Relaxed structures from a DFT study of Ir(acac)3 adsorbed on Ir(111) precovered with 11.2 Al per nm²

They can include metastable forms and reference structures, such as a clean host or a free molecule. Learned potentials proposed many of the starting structures, and made any amorphous part.

A slab (Al18C15H21Ir151O6), relaxed in rev-vdW-DF2 with the first 100 atoms held:
211
Lattice="13.643 0 0 -6.8215 11.8152 0 0 0 35" pbc="T T F"
Ir 1.364 0.788 6
Ir 4.093 0.788 6
Ir 6.821 0.788 6
Ir 9.55 0.788 6
Ir 12.279 0.788 6
Ir 0 3.151 6
Ir 2.729 3.151 6
Ir 5.457 3.151 6
Ir 8.186 3.151 6
Ir 10.914 3.151 6
Ir -1.364 5.514 6
Ir 1.364 5.514 6
Ir 4.093 5.514 6
Ir 6.822 5.514 6
Ir 9.55 5.514 6
Ir -2.729 7.877 6
Ir 0 7.877 6
Ir 2.729 7.877 6
Ir 5.457 7.877 6
Ir 8.186 7.877 6
Ir -4.093 10.24 6
Ir -1.364 10.24 6
Ir 1.364 10.24 6
Ir 4.093 10.24 6
Ir 6.822 10.24 6
Ir 0 0 8.228
Ir 2.729 0 8.228
Ir 5.457 0 8.228
Ir 8.186 0 8.228
Ir 10.914 0 8.228
Ir -1.364 2.363 8.228
Ir 1.364 2.363 8.228
Ir 4.093 2.363 8.228
Ir 6.822 2.363 8.228
Ir 9.55 2.363 8.228
Ir -2.729 4.726 8.228
Ir 0 4.726 8.228
Ir 2.729 4.726 8.228
Ir 5.457 4.726 8.228
Ir 8.186 4.726 8.228
Ir -4.093 7.089 8.228
Ir -1.364 7.089 8.228
Ir 1.364 7.089 8.228
Ir 4.093 7.089 8.228
Ir 6.821 7.089 8.228
Ir -5.457 9.452 8.228
Ir -2.729 9.452 8.228
Ir 0 9.452 8.228
Ir 2.729 9.452 8.228
Ir 5.457 9.452 8.228
Ir 0 1.575 10.456
Ir 2.729 1.575 10.456
Ir 5.457 1.575 10.456
Ir 8.186 1.575 10.456
Ir 10.914 1.575 10.456
Ir -1.364 3.938 10.456
Ir 1.364 3.938 10.456
Ir 4.093 3.938 10.456
Ir 6.822 3.938 10.456
Ir 9.55 3.938 10.456
Ir -2.729 6.301 10.456
Ir 0 6.301 10.456
Ir 2.729 6.301 10.456
Ir 5.457 6.301 10.456
Ir 8.186 6.301 10.456
Ir -4.093 8.665 10.456
Ir -1.364 8.665 10.456
Ir 1.364 8.665 10.456
Ir 4.093 8.665 10.456
Ir 6.821 8.665 10.456
Ir -5.457 11.027 10.456
Ir -2.729 11.027 10.456
Ir 0 11.027 10.456
Ir 2.729 11.027 10.456
Ir 5.457 11.027 10.456
Ir 1.364 0.788 12.684
Ir 4.093 0.788 12.684
Ir 6.821 0.788 12.684
Ir 9.55 0.788 12.684
Ir 12.279 0.788 12.684
Ir 0 3.151 12.684
Ir 2.729 3.151 12.684
Ir 5.457 3.151 12.684
Ir 8.186 3.151 12.684
Ir 10.914 3.151 12.684
Ir -1.364 5.514 12.684
Ir 1.364 5.514 12.684
Ir 4.093 5.514 12.684
Ir 6.822 5.514 12.684
Ir 9.55 5.514 12.684
Ir -2.729 7.877 12.684
Ir 0 7.877 12.684
Ir 2.729 7.877 12.684
Ir 5.457 7.877 12.684
Ir 8.186 7.877 12.684
Ir -4.093 10.24 12.684
Ir -1.364 10.24 12.684
Ir 1.364 10.24 12.684
Ir 4.093 10.24 12.684
Ir 6.822 10.24 12.684
Ir 0.01 0.001 14.882
Ir 2.724 0.005 14.91
Ir 5.449 0 14.909
Ir 8.181 0.004 14.906
Ir -1.349 2.359 14.877
Ir 1.369 2.359 14.909
Ir 4.083 2.364 14.917
Ir 6.82 2.355 14.904
Ir 9.546 2.36 14.915
Ir -2.713 4.729 14.909
Ir 0.017 4.731 14.904
Ir 2.742 4.712 14.898
Ir 5.454 4.721 14.894
Ir 8.192 4.729 14.888
Ir -1.339 7.095 14.89
Ir 1.37 7.097 14.876
Ir 4.097 7.086 14.912
Ir 6.811 7.091 14.907
Ir 9.543 7.082 14.889
Ir 2.734 9.442 14.921
Ir 5.445 9.44 14.897
Ir 8.185 9.449 14.902
Ir -2.719 9.469 14.901
Ir -0.008 9.457 14.901
Ir 4.077 11.809 14.874
Ir 5.491 1.541 17.136
Ir 10.914 1.573 17.095
Ir -1.359 3.938 17.128
Ir 1.314 3.942 17.144
Ir 6.879 3.927 17.081
Ir -2.702 6.312 17.11
Ir -0.004 6.322 17.136
Ir 2.704 6.349 17.082
Ir -4.1 8.651 17.111
Ir 1.343 8.676 17.146
Ir -5.487 10.988 17.138
Ir 0.001 11.027 17.145
Ir 2.744 11.035 17.124
Ir 5.413 11.005 17.06
Ir -0.075 1.54 17.178
Ir 2.66 1.544 17.229
Ir 4.108 3.952 17.22
Ir 9.573 3.965 17.188
Ir 5.469 6.333 17.153
Ir 8.209 6.318 17.157
Ir -1.368 8.657 17.177
Ir 6.815 8.656 17.158
Ir -2.752 11.021 17.2
Ir 8.178 1.543 17.351
Ir 4.081 8.656 17.429
Al 4.16 2.272 18.984
Al 5.693 4.776 18.992
Al 2.606 4.883 18.97
Al 1.009 2.501 19.122
Al 8.2 3.284 19.139
Al -1.231 5.605 19.149
Al 6.629 11.549 19.105
Al 6.618 0.671 19.218
Al 9.716 0.801 19.205
Al 11.108 3.098 19.174
Al 9.669 5.762 19.188
Al 2.443 7.731 19.173
Al 8.257 8.139 19.213
Al -2.76 9.335 19.168
Al 0.045 9.493 19.172
Al 4.183 10.362 19.225
Al -4.241 11.714 19.221
Al 5.544 7.675 19.268
O 5.935 4.028 20.617
O 3.173 5.266 20.614
O 3.765 2.057 20.706
C 7.173 3.256 20.906
C 3.101 6.729 20.933
C 2.635 1.149 20.986
C 6.835 1.788 21.191
C 1.399 2.034 21.159
C 4.513 7.216 21.233
H 7.781 1.231 21.331
H 0.49 1.422 21.29
H 4.518 8.306 21.414
Ir 4.221 3.807 21.731
H 8.127 4.967 21.85
H 1.141 6.546 21.858
H -0.701 3.471 22.078
C 7.877 3.92 22.086
C 2.152 6.906 22.113
H -3.02 11.493 22.086
C 2.914 0.312 22.227
C 1.404 3.043 22.205
H 8.824 3.395 22.288
C 5.229 6.571 22.304
H 7.184 7.426 22.276
C 6.027 1.558 22.364
H 2.069 7.976 22.361
H -4.764 11.453 22.389
H -0.413 11.266 22.534
O 2.416 3.66 22.679
O 5.149 2.364 22.837
C 0.09 3.396 22.842
O 5.02 5.388 22.753
H 7.259 3.908 22.999
H 2.501 6.362 23.007
C 6.339 7.32 22.985
H 3.052 0.929 23.131
C 6.283 0.329 23.189
H 6.027 8.339 23.258
H 0.167 4.34 23.394
H -0.206 2.595 23.54
H 7.227 0.456 23.745
H 5.471 0.154 23.904
H 6.684 6.776 23.872

A slab (Al18Ir150), relaxed in rev-vdW-DF2 with the first 100 atoms held:
168
Lattice="13.643 0 0 -6.8215 11.8152 0 0 0 35" pbc="T T F"
Ir 1.364 0.788 6
Ir 4.093 0.788 6
Ir 6.821 0.788 6
Ir 9.55 0.788 6
Ir 12.279 0.788 6
Ir 0 3.151 6
Ir 2.729 3.151 6
Ir 5.457 3.151 6
Ir 8.186 3.151 6
Ir 10.914 3.151 6
Ir -1.364 5.514 6
Ir 1.364 5.514 6
Ir 4.093 5.514 6
Ir 6.822 5.514 6
Ir 9.55 5.514 6
Ir -2.729 7.877 6
Ir 0 7.877 6
Ir 2.729 7.877 6
Ir 5.457 7.877 6
Ir 8.186 7.877 6
Ir -4.093 10.24 6
Ir -1.364 10.24 6
Ir 1.364 10.24 6
Ir 4.093 10.24 6
Ir 6.822 10.24 6
Ir 0 0 8.228
Ir 2.729 0 8.228
Ir 5.457 0 8.228
Ir 8.186 0 8.228
Ir 10.914 0 8.228
Ir -1.364 2.363 8.228
Ir 1.364 2.363 8.228
Ir 4.093 2.363 8.228
Ir 6.822 2.363 8.228
Ir 9.55 2.363 8.228
Ir -2.729 4.726 8.228
Ir 0 4.726 8.228
Ir 2.729 4.726 8.228
Ir 5.457 4.726 8.228
Ir 8.186 4.726 8.228
Ir -4.093 7.089 8.228
Ir -1.364 7.089 8.228
Ir 1.364 7.089 8.228
Ir 4.093 7.089 8.228
Ir 6.821 7.089 8.228
Ir -5.457 9.452 8.228
Ir -2.729 9.452 8.228
Ir 0 9.452 8.228
Ir 2.729 9.452 8.228
Ir 5.457 9.452 8.228
Ir 0 1.575 10.456
Ir 2.729 1.575 10.456
Ir 5.457 1.575 10.456
Ir 8.186 1.575 10.456
Ir 10.914 1.575 10.456
Ir -1.364 3.938 10.456
Ir 1.364 3.938 10.456
Ir 4.093 3.938 10.456
Ir 6.822 3.938 10.456
Ir 9.55 3.938 10.456
Ir -2.729 6.301 10.456
Ir 0 6.301 10.456
Ir 2.729 6.301 10.456
Ir 5.457 6.301 10.456
Ir 8.186 6.301 10.456
Ir -4.093 8.665 10.456
Ir -1.364 8.665 10.456
Ir 1.364 8.665 10.456
Ir 4.093 8.665 10.456
Ir 6.821 8.665 10.456
Ir -5.457 11.027 10.456
Ir -2.729 11.027 10.456
Ir 0 11.027 10.456
Ir 2.729 11.027 10.456
Ir 5.457 11.027 10.456
Ir 1.364 0.788 12.684
Ir 4.093 0.788 12.684
Ir 6.821 0.788 12.684
Ir 9.55 0.788 12.684
Ir 12.279 0.788 12.684
Ir 0 3.151 12.684
Ir 2.729 3.151 12.684
Ir 5.457 3.151 12.684
Ir 8.186 3.151 12.684
Ir 10.914 3.151 12.684
Ir -1.364 5.514 12.684
Ir 1.364 5.514 12.684
Ir 4.093 5.514 12.684
Ir 6.822 5.514 12.684
Ir 9.55 5.514 12.684
Ir -2.729 7.877 12.684
Ir 0 7.877 12.684
Ir 2.729 7.877 12.684
Ir 5.457 7.877 12.684
Ir 8.186 7.877 12.684
Ir -4.093 10.24 12.684
Ir -1.364 10.24 12.684
Ir 1.364 10.24 12.684
Ir 4.093 10.24 12.684
Ir 6.822 10.24 12.684
Ir 0.01 0.008 14.888
Ir -1.362 2.361 14.876
Ir 1.371 2.359 14.903
Ir 4.087 2.369 14.898
Ir 6.824 2.363 14.888
Ir 9.549 2.358 14.918
Ir -2.722 4.727 14.916
Ir 0.006 4.735 14.894
Ir 2.737 4.71 14.896
Ir 5.451 4.723 14.88
Ir 8.19 4.726 14.89
Ir -1.348 7.088 14.9
Ir 1.369 7.091 14.892
Ir 4.092 7.088 14.899
Ir 6.819 7.097 14.899
Ir 9.548 7.085 14.889
Ir -0.007 9.447 14.883
Ir 2.734 9.448 14.91
Ir -5.454 9.451 14.892
Ir -2.717 9.454 14.891
Ir 5.454 9.45 14.908
Ir -4.094 11.813 14.907
Ir -1.363 11.81 14.891
Ir 1.366 11.814 14.903
Ir 4.089 11.806 14.902
Ir -0.029 1.587 17.15
Ir 5.463 1.566 17.091
Ir 10.916 1.582 17.127
Ir -1.356 3.934 17.134
Ir 1.345 3.949 17.13
Ir 6.827 3.946 17.094
Ir -2.719 6.304 17.132
Ir -0.002 6.3 17.145
Ir 2.718 6.31 17.109
Ir 5.463 6.305 17.103
Ir 8.199 6.313 17.145
Ir -4.099 8.66 17.113
Ir 1.359 8.664 17.128
Ir -5.473 11.009 17.137
Ir -2.728 11.018 17.144
Ir 0.003 11.026 17.122
Ir 5.452 11.026 17.122
Ir 2.734 1.569 17.196
Ir 9.534 3.948 17.209
Ir 4.106 3.955 17.247
Ir -1.36 8.65 17.172
Ir 6.826 8.655 17.154
Ir 2.741 11.035 17.151
Ir 8.159 1.567 17.25
Ir 4.084 8.657 17.293
Al -1.273 5.57 19.142
Al 6.733 11.769 19.14
Al 6.535 0.597 19.191
Al 9.588 0.783 19.222
Al 4.242 2.299 19.19
Al 1.235 2.438 19.169
Al 11.062 3.091 19.183
Al 8.017 3.24 19.217
Al 2.556 4.871 19.178
Al 5.673 4.859 19.166
Al 9.583 5.641 19.205
Al 2.417 7.722 19.201
Al 5.532 7.707 19.212
Al 8.264 8.039 19.191
Al -2.749 9.328 19.161
Al 0.074 9.467 19.155
Al 4.207 10.323 19.219
Al -4.119 11.7 19.181
